Calculated properties

According to PBEsol on HSE06 geometries, an O vacancy with 2 Al in place of Zr and Hf beside it (charge 0; 1.2 Å into the orthorhombic Hf0.5Zr0.5O2 from the interface; nearest its centre are O at 1.9 Å, O at 1.9 Å and Al at 2.0 Å) in a stack of orthorhombic Hf0.5Zr0.5O2(100) on amorphous SiO2 (remark: atoms' shifts narrowly missed their lab check; one small model of the interface; the alloy is an ordered stand-in) has an initial-state contribution to the defect-induced Si 2p binding-energy shift of an atom 3.0 Å from the defect's center of -0.19 eV, an initial-state contribution to the defect-induced O 1s binding-energy shift of an atom 3.1 Å from the defect's center of 0.29 eV, an initial-state contribution to the defect-induced O 1s binding-energy shift ΔE<sub>B</sub> of an individual atom 3.2 Å from the defect center (algebraically lower of 2 distinct shifts at that distance) of -0.30 eV, a defect-induced O 1s XPS binding energy shift in the initial-state approximation for the one atom of the higher-valued of 2 types located 3.2 Å from the center of the defect of 0.04 eV, an initial-state contribution to the defect-induced Hf 4f binding-energy shift of an atom 3.6 Å from the defect's center of -0.06 eV and an initial-state contribution to the defect-induced Si 2p binding-energy shift of an atom 3.7 Å from the defect's center of -0.27 eV.
According to PBEsol on HSE06 geometries, a regular Si-Si bond with added N (charge -1; 1.0 Å into the Si from the interface; nearest its centre are N at 0.5 Å, Si at 1.6 Å and Si at 1.6 Å) in a stack of nitrided SiO<sub>2</sub> film on the Si(001) substrate (remark: atoms' shifts narrowly missed their lab check; one small model of the interface) has a defect-induced Si 2p XPS binding energy shift in the initial-state approximation for the one atom of the higher-valued of 2 types located 3.4 Å from the center of the defect of -0.25 eV, an initial-state contribution to the defect-induced Si 2p binding-energy shift of an atom 3.5 Å from the defect's center of -0.57 eV, an initial-state contribution to the defect-induced Si 2p binding-energy shift of an atom 3.6 Å from the defect's center of -0.21 eV, an initial-state contribution to the defect-induced Si 2p binding-energy shift of an atom 3.8 Å from the defect's center of -0.41 eV, an initial-state contribution to the defect-induced O 1s binding-energy shift of an atom 3.9 Å from the defect's center of -1.36 eV and an initial-state contribution to the defect-induced Si 2p binding-energy shift of an atom 4.0 Å from the defect's center of -1.02 eV.
At the PBEsol on HSE06 geometries level, a Si dangling bond (backed by two Si and one O) with P in place of the Si (charge -1; spin moment 1 μB; 0.8 Å into the Si from the interface; nearest its centre are P at 0.0 Å, Si at 2.2 Å and Si at 2.2 Å) in a stack of Al2O3 on Si(001) (remark: atoms' shifts narrowly missed their lab check; one small model of the interface; includes a wider rearrangement of the stack) shows an initial-state contribution to the defect-induced Si 2p binding-energy shift of an atom 3.7 Å from the defect's center of -0.01 eV, an initial-state contribution to the defect-induced O 1s binding-energy shift of an atom 3.7 Å from the defect's center of -0.26 eV, an initial-state contribution to the defect-induced Si 2p binding-energy shift ΔE<sub>B</sub> of an individual atom 3.8 Å from the defect center (algebraically lower of 2 distinct shifts at that distance) of -0.15 eV, a defect-induced Si 2p XPS binding energy shift in the initial-state approximation for the one atom of the higher-valued of 2 types located 3.8 Å from the center of the defect of -0.07 eV, a defect-induced initial-state Si 2p binding-energy shift averaged over 2 atoms 3.9 Å from the defect center of -0.08 eV and an initial-state contribution to the defect-induced O 1s binding-energy shift of an atom 3.9 Å from the defect's center of -0.01 eV.
At the PBEsol on HSE06 geometries level, a Si vacancy with added H (charge 0; spin moment 1 μB; 2.7 Å into the Si0.75Ge0.25 from the Si0.75Ge0.25/SiO2 interface at the channel's upper face; nearest its centre are H at 0.6 Å, Si at 2.0 Å and Si at 2.2 Å) in a stack of HfO<sub>2</sub> with an interfacial layer of SiO<sub>2</sub> on Si<sub>0.75</sub>Ge<sub>0.25</sub>(001) strained to match silicon (remark: atoms' shifts narrowly missed their lab check; one small model of the interface; the alloy is an ordered stand-in) shows an initial-state contribution to the defect-induced Si 2p binding-energy shift of an atom 2.0 Å from the defect's center of -0.26 eV, an initial-state contribution to the defect-induced Si 2p binding-energy shift of an atom 2.2 Å from the defect's center of 0.37 eV, an initial-state contribution to the defect-induced Si 2p binding-energy shift of an atom 2.4 Å from the defect's center of 0.50 eV, an initial-state contribution to the defect-induced Si 2p binding-energy shift of an atom 2.9 Å from the defect's center of -0.14 eV, an initial-state contribution to the defect-induced Ge 2p binding-energy shift of an atom 3.5 Å from the defect's center of -0.04 eV and an initial-state contribution to the defect-induced Si 2p binding-energy shift ΔE<sub>B</sub> of an individual atom 3.6 Å from the defect center (algebraically lower of 2 distinct shifts at that distance) of -0.04 eV.